ZnPd2Sc2 (Immm, No. 71) was studied in MACE-MPA-0 (machine-learned potential), where its formation enthalpy equals -0.73 eV per atom.